Calculated properties

BaCrO4 in I41/a, at 10 GPa
functional: DFT-PBEsol
hole mass (harmonic mean over directions): 1.867 m_e

rhombohedral boron nitride, at a pressure of 3 GPa
functional: BEEF-vdW
mean electron mass: 0.52 m_e